Calculations on the v_Sn-H_i complex in rutile tin(IV) oxide (charge -2, spin 1/2, about C1 symmetry, nucleus: H with 1 O at 0.98 Å, part of the defect, 3.44 Å from the atom with the most spin) with r²SCAN on HSE06 geometries yield an A_iso(¹H) of 0.01 MHz, an electron–nuclear dipolar coupling A_dip of ¹H (A∥ = A_iso + 2A_dip) of 1.72 MHz and a spin density integrated over the atom's Voronoi cell of 0.000 electrons.
Calculations on Ni cluster with 6 atoms on W(110) (unreacted with the surface) with RPBE (remark: the same calculation in r2SCAN+rVV10 missed its lab check) yield an energy of the heaped or upright form less the flat-lying form of 1.30 eV.
Calculations on an isolated Cd⁰–Hg⁰ atom pair (lowest electronic state found, the interaction energy over the bare nuclei's repulsion) with scalar-relativistic r²SCAN (remark: not checked against measurements) yield a screening function at r = 2.6 Å of 1.29e-05, a screening function at r = 2.8 Å of 2.03e-06 and a screening function at r = 3 Å of -2.8e-06.
Calculations on an intermediate of the gas-phase silylation Ir(acac)(CO)2 + SiH4 → Ir(SiH3)(CO)2 + Hacac (singlet, whose only reacting bonds are the old Ir-O and the new Ir-Si; Hacac: acetylacetone (enol), acac: acetylacetonate) with ωB97X-D3(BJ) yield a H–O distance (bond formed in the reaction) of 2.56 angstrom and a MBO of the H–O bond that forms in the reaction of 0.00.
Calculations on the aqueous cleavage of the Si-O bond of Si(NHSiH3)(OSiH3)(OH)-OSiH3 (a cluster model of silicon oxynitride) by water (helped by H3PO4) (3 further explicit waters, etchant at 1 mol/L, associative path) with r²SCAN-D4/SMD//B3LYP-D4 (remark: this method missed its lab check) yield a relative Gibbs energy of the pre-reactive complex (25 °C, separated reactants as zero) of 26.8 kJ/mol, a Gibbs free energy of the first transition state (Si-O bond formation) relative to the separated reactants at 25 °C of 58.1 kJ/mol, a free energy of intermediate 1 (adduct) at 25 °C with respect to the separated reactants of 46.2 kJ/mol, a ΔG‡ of TS2 (2 H transfers) measured from the separated reactants at 25 °C of 40.9 kJ/mol, a ΔG(IM2) relative to isolated reactants (adduct, T = 25 °C) of 28.5 kJ/mol and a Gibbs free energy of TS3 (2 H transfers) relative to the separated reactants at 25 °C of 69.8 kJ/mol.
With r²SCAN with HSE06 band edges, we obtain for La on Zn's site in Zn2SnO4 [P4122] (on the 4c site with 4 O neighbours at a mean 1.99 Å, with the pure elements as reservoirs) (remark: not converged with the cell's size; not checked against measurements) an E_form (E_F at midgap) of -4.95 eV and an equilibrium charge state for a mid-gap Fermi level of 1 e.
Calculations on the ligand transfer F* + AlCl(CH3)2 → Cl* + AlF(CH3)2, which hands Cl to a top Al atom (originally bonded to 2 O and 2 F) on fluorinated α-Al2O3(0001), with 10.2 F per nm² (1.37 nm² cell) with HSE06-D3(BJ)//r²SCAN+rVV10 (remark: r2SCAN+rVV10 missed its lab check on barriers; a higher saddle may lie on the way; a lower path may exist; the starting site has a lower form) yield an activation energy from the adsorbed state of 0.15 eV, a saddle-point energy relative to the separated reactants of -1.63 eV, an E_TS − E_products(ads) of 0.37 eV and an E_a,overall (largest rise from any state to a later one, incl. desorption) of 1.94 eV.
Calculations on C at the Σ11 (113)[1-10] symmetric tilt grain boundary in fcc Ir (one solute atom per 0.86 nm²) with RPBE (remark: the same calculation in r2SCAN missed its lab check) yield a solute binding energy at the most stable site relative to an interstitial site in bulk Ir, negative if bound of -0.50 eV.